{"compound": "Si–O bond-breaking reaction in the etching of SiO2 by aqueous HF2⁻ with NH4⁺, modeled by the SiF3-OSi(OH)3 cluster", "system": "explicit solvation by 3 extra waters, 1 molar etchant in preassociated form, associative channel", "method": "ωB97M-V/SMD//B3LYP-D4", "remark": "this method missed its lab check", "gas-phase electronic contribution to the activation free energy at 25 °C [kJ mol⁻¹]": 124.2, "solvation contribution to the Gibbs free energy of activation (implicit solvent, 25 °C) [kJ mol⁻¹]": -107.2, "zero-point energy contribution to the Gibbs free energy of activation at 25 °C [kJ mol⁻¹]": -3.3, "thermal enthalpy component of the free energy barrier at 25 °C [kJ mol⁻¹]": -2.0, "−TΔS contribution to ΔG‡ at 25 °C [kJ mol⁻¹]": 5.1}
{"compound": "amorphous InGaZnO4 of low density (5.53 g/cm³)", "system": "In atom (bonded to 5 O; to 6 O without the defect; 2.38 Å from the defect) at an O vacancy (charge 0; the missing O was bonded to 3 In and 1 Ga; nearest metals In at 2.2 Å, Ga at 2.2 Å, In at 2.4 Å, In at 2.8 Å and In at 3.0 Å)", "method": "HSE06 on r2SCAN geometries", "remark": "such values missed their lab check, which had only other elements; a learned potential made the glass", "¹¹⁵In NMR quadrupolar coupling parameter C_Q [MHz]": 147}
{"compound": "the gas-phase dissociation SbHMe⁻ → SbH + CH3⁻", "method": "ωB97M-V//ωB97X-D3(BJ)", "remark": "not checked against measurements", "dissociation energy at 0 K [eV]": 3.24}
{"compound": "non-crystalline Al2O3 carrying 7.2 OH per nm² of surface", "system": "surface Al atom (bonded to 5 O, and to N of the adsorbate; 1.9 Å below the adsorbate-free surface's top heavy atom) beside intact adsorbed BuNH2, coverage 0.90 × 10¹⁴ cm⁻²", "method": "HSE06 ΔSCF on r2SCAN+rVV10 geometries", "remark": "one small patch, and a learned potential made the glass; the surface is metastable, as it has a lower form; its calibration, in a metal, may not carry over", "Al 2p3/2 binding energy (referenced to the vacuum level of the adsorbate-free surface, calibrated to one measured line) [eV]": 79.75}
{"compound": "single Ti atom on suspended single-layer 1H-TaS2 with one V_S in the top face", "system": "adatom binding site reached from the lower side", "method": "rev-vdW-DF2", "remark": "the same calculation in r2SCAN+rVV10 missed its lab check", "z coordinate relative to the sheet's mid-plane [Å]": -2.25}
{"compound": "monoclinic ZrO2", "space_group": "#14", "system": "interstitial boron (B_i) diffusion, path: the lowest for long-range travel along one line, charge +3", "method": "r²SCAN", "remark": "a rival form or path lies close; not checked against measurements", "migration barrier at a hydrostatic volumetric strain of -1.5% [eV]": 0.453, "migration barrier at a hydrostatic volumetric strain of +1.5% [eV]": 0.712, "migration energy at -2% biaxial strain in the (001) plane [eV]": 0.833, "migration energy at +2% biaxial strain in the (001) plane [eV]": 0.372, "migration energy at -1% strain under uniaxial stress along [100] [eV]": 0.524, "migration energy at +1% strain under uniaxial stress along [100] [eV]": 0.635}
{"compound": "gas-phase dissociative electron attachment e⁻ + SiHMe(OEt)2 → SiH(OEt)2 + CH3⁻", "method": "CCSD(T)//ωB97X-D3(BJ)", "remark": "not checked against measurements", "E_th (thermochemical, 0 K) [eV]": 4.00}
{"compound": "clean Pt(111) surface", "system": "MoO2Cl2 adsorbed on a full inhibitor layer of acetylacetone (enol) (bound by Hacac → C5H7O2* + ½ H2; 2.4 per nm²), less one molecule per cell,, supercell area 1.67 nm², p_gas = 10 Pa", "method": "transition-state theory on r2SCAN+rVV10", "remark": "not checked against measurements; with estimated vibrations", "log10(θ) at adsorption-desorption equilibrium for the intact molecule, 400 °C, reactions ignored": -0.1}
{"compound": "gaseous FNO", "system": "name: nitrosyl fluoride", "method": "ωB97M-V without VV10//ωB97X-D3(BJ)", "remark": "not checked against measurements", "isotropic static electronic polarizability [Å^3]": 2.49}
{"compound": "Al(CH3)Cl2(ads) → Al(CH3)Cl(ads) + Cl(ads) on Al-terminated γ-TiAl(110)", "method": "harmonic transition-state theory on optB88-vdW//rev-vdW-DF2", "remark": "the same calculation in rev-vdW-DF2 missed its lab check on barriers", "log10 k_fwd (s⁻¹) at 200 °C": 10.6, "log10 k_fwd (s⁻¹) at 300 °C": 11.0, "log10 k_fwd (s⁻¹) at 400 °C": 11.3, "log₁₀(k_−1/s⁻¹), reverse step, per site with θ = 1 for each reacting adsorbate, T = 300 °C": 12.3, "log10 of the reactive sticking coefficient at 300 °C": 0.0}
{"compound": "C", "space_group": "#227", "system": "substitutional barium impurity (Ba_C), electrically neutral", "method": "r2SCAN + T-matrix and Boltzmann transport", "remark": "this method missed its lab check", "defect density required to reduce the lattice thermal conductivity by 10% at 300 K [per cm³]": 8.5e+17, "defect density required to reduce the lattice thermal conductivity by 50% at 300 K [per cm³]": 1.2e+19}
{"compound": "the reaction SiH2CH3* → SiHCH3* + H* on Co/Si-terminated CoSi2(110)", "method": "harmonic transition-state theory on rev-vdW-DF2", "remark": "this method missed its lab check on barriers", "log10 k_fwd (s⁻¹) at 200 °C": 11.9, "log10 k_fwd (s⁻¹) at 300 °C": 12.2, "log10 k_fwd (s⁻¹) at 400 °C": 12.4, "log₁₀(k_−1/s⁻¹), reverse step, per site with θ = 1 for each reacting adsorbate, T = 300 °C": 11.9}